According to rev-vdW-DF2//r2SCAN+rVV10, MoOCl4 adsorbed on a full inhibitor layer of acetic acid (bound by AcOH → C2H3O2* + ½ H2; 7.4 per nm²), less one molecule per cell, on bare W(110) (1.48 nm² cell) (remark: not checked against measurements; the adsorbed precursor is ionized, so this holds only at about one per cell) has a non-dissociative adsorption energy (negative if bound) of -2.07 eV.

According to optB88-vdW//r2SCAN+rVV10, dichlorobis(cyclopentadienyl)hafnium adsorbed on a full inhibitor layer of acetic acid (bound by AcOH + OH* → C2H3O2* + H2O; 3.4 per nm²) on amorphous SiO2 with 4.1 OH/nm² (1.45 nm² cell) (remark: not checked against measurements; one patch of a glass that a learned potential made; the slab has a lower form) has a non-dissociative adsorption energy (negative if bound) of -1.17 eV.